Simulation summary

1. α2-Ti<sub>3</sub>Al, Cr substitutional on Al, 1-in-6 replacement: DFT (LDA) (remark: doubtful) energy of substitution 2.24 eV
2. Ca3AuSn3Ge2 in P31m, Na substituting for Ca, 1 in 9: DFT-HSE06 energy of substitution 1.16 eV
3. V<sub>2</sub>AlC MAX phase, Ge substitutional on C, 1-in-8 replacement: DFT-r2SCAN energy of substitution 5.25 eV
4. rhombohedral Y<sub>5</sub>Hf<sub>3</sub>As<sub>8</sub> in R-3m, rhombohedral, Sb substitutional on As (next to 3 Hf and 3 Y), 1-in-16 replacement: TPSS (remark: doubtful: it includes the strain energy of another functional's geometry) energy of substitution 1.15 eV
5. trigonal TaWMoN<sub>3</sub> in P3, trigonal, Sb substitutional on Mo, 1-in-6 replacement: DFT-r2SCAN (remark: doubtful) energy of substitution 3.65 eV
6. monoclinic Y<sub>6</sub>SiS<sub>5</sub> in C2/m, monoclinic, Bi substitutional on Y (site 1 of 2), 1-in-18 replacement: DFT-HSE06 (remark: doubtful: it includes the strain energy of another functional's geometry) energy of substitution 3.91 eV
7. tetragonal BaLaTe<sub>2</sub> in P4/mmm, tetragonal, Se substitutional on Te (next to 4 Ba and 2 La), 1-in-16 replacement: DFT (LDA) (remark: doubtful: it includes the strain energy of another functional's geometry) energy of substitution -0.62 eV
8. tetragonal CuCo<sub>2</sub>Te<sub>4</sub> in I4<sub>1</sub>/amd, tetragonal, P substitutional on Te, 1-in-16 replacement: r2SCAN+SOC (remark: doubtful: it includes the strain energy of another functional's geometry) energy of substitution 0.52 eV
9. W5Si3 in C2/c, In substituting for W (6-fold site), 1 in 20: DFT-r2SCAN energy of substitution 3.10 eV
10. monoclinic Ba<sub>2</sub>SrCaTe<sub>4</sub> in P2/m, monoclinic, Sb substitutional on Te (next to 3 Ba, 2 Ca and 1 Sr), 1-in-16 replacement: SevenNet-l3i5 (machine-learned potential) energy of substitution 1.93 eV
11. monoclinic LiInSi<sub>2</sub>O<sub>6</sub> in C2/c, monoclinic, Zn substitutional on In, 1-in-4 replacement: PET-OMat-S+D3(BJ) (machine-learned potential) energy of substitution 1.88 eV
12. monoclinic TiNbCN in C2/m, monoclinic, Mn substitutional on Ti (next to 5 C and 1 N), 1-in-12 replacement: DFT-r2SCAN energy of substitution 3.01 eV
13. monoclinic LaTaO4 in P21/c, W substituting for Ta, 1 in 4: DFT-r2SCAN (remark: doubtful) energy of substitution 3.76 eV
14. SrSnS3 in R-3, V substituting for Sn, 1 in 6: PET-OMat-S (machine-learned potential) energy of substitution -0.81 eV
15. cubic CaScZn<sub>4</sub> in F-43m, cubic, Hg substitutional on Zn, 1-in-16 replacement: DFT-r2SCAN energy of substitution 0.05 eV
16. tetragonal MoPd<sub>2</sub> in I4/mmm, tetragonal, Cu substitutional on Pd, 1-in-18 replacement: MACE-MPA-0 (machine-learned potential) energy of substitution 0.41 eV